Formula	Symmetry	System	Functional	Remark	Result
rhombohedral yttrium oxide fluoride	R-3m	point defect C_F	DD-RSH-CAM	an unsure finite-size correction; the host's gap may be too wide	transition level (3+/5+) above Ev 4.00 eV; transition level (3+/5+) below Ec 4.52 eV
nitrogen-on-oxygen substitutional defect in InGaZnO4 (amorphous, 3 K/ps cooling)	-	O site with Ga–O = 1.82 Å, Zn–O = 1.91 Å and In–O = 2.07 Å before defect formation	r2SCAN	a learned potential made the glass; not checked against measurements, and a related check on crystals missed; one site in one model; in a larger cell the conduction band may take its electrons	transition level (-/+) above Ev 1.01 eV
α-Si3N4	P31c	Au on Si's site, on the 6c site with 4 N neighbours at a mean 1.74 Å	DD-RSH-CAM	spin-orbit coupling matters here, and is left out; less sure for a partly filled d or f shell	acceptor level (-/0) above Ev 2.28 eV; acceptor level (-/0) below Ec 4.97 eV; double acceptor level (2-/-) above Ev 3.19 eV; double acceptor level (2-/-) below Ec 4.06 eV; triple acceptor level (3-/2-) above Ev 4.25 eV; triple acceptor level (3-/2-) below Ec 3.00 eV
Si on Mo's site in free-standing monolayer MoSi2N4	-	-	r2SCAN+rVV10	such values missed their lab check	double acceptor level (2-/-) above Ev 1.70 eV; double acceptor level (2-/-) below Ec 0.21 eV; CTL (-1/-2) w.r.t. vacuum -3.78 eV
substrate-free 1L 2H-MoTe2 containing an intralayer H interstitial	-	-	rev-vdW-DF2	such values missed their lab check	donor level (0/+) above Ev 0.78 eV; donor level (0/+) below Ec 0.33 eV; CTL (+1/0) w.r.t. vacuum -4.30 eV; acceptor level (-/0) above Ev 1.37 eV; acceptor level (-/0) below Ec -0.26 eV; CTL (0/-1) w.r.t. vacuum -3.71 eV
CaF2 (calcium difluoride)	Fm-3m	point defect W_i	HSE06	a lower state may be missing; the guest may have taken a host atom's site; spin-orbit coupling matters here, and is left out; less sure for a partly filled d or f shell; an unsure finite-size correction; the carriers may be the host's own; a charge may not be stable; the host's gap may be too narrow; this method missed its lab check	transition level (4+/5+) above Ev 1.51 eV; transition level (4+/5+) below Ec 7.93 eV
zinc-blende InSb	F-43m	Mo on In's site	DD-RSH-CAM	an unsure finite-size correction; spin-orbit coupling matters here, and is left out; less sure for a partly filled d or f shell; this method missed its lab check	donor level (0/+) above Ev 0.29 eV; donor level (0/+) below Ec 0.15 eV
cassiterite (tin(IV) oxide)	-	(Ga_Sn–H_i) defect complex, global-minimum configuration found for each charge state	DD-r2SCAN	not checked against measurements	donor level (0/+) above Ev 0.89 eV; pressure dependence of the (+1/0) level above EV, d(ET − EV)/dP -8 meV/GPa; pressure coefficient of the depth of the (+1/0) charge transition level below the conduction band edge 62 meV/GPa